* La2Fe4RhB4 (#69): AM05 (remark: doubtful: it includes the strain energy of another functional's geometry) formation energy from the elements -0.44 eV/atom
* Ti2VSe6 (#12): r2SCAN+rVV10 (remark: doubtful: it includes the strain energy of another functional's geometry) formation energy from the elements -1.13 eV/atom
* TaTiNbMo3 (#10): TM (remark: doubtful: it includes the strain energy of another functional's geometry) formation energy from the elements -0.08 eV/atom
* SnGaCl5 (#71): PBEsol formation energy from the elements -0.99 eV/atom